PBEsol + Landauer transport gives fcc Cu Σ5 (310)[001] symmetric tilt grain boundary with N segregant (interstitial, 2.47 solute atoms per nm²) (remark: the same calculation in r2SCAN missed its lab check on pure metals' clean boundaries; may not be converged) a solute-induced increase in specific grain boundary resistance of 0.387 fΩ m², a specific resistance of 0.538 fΩ m², a mean electron reflectance of 38.2 % and a Landauer conductance divided by cross-sectional area of 0.7088 ×10¹⁵ S/m².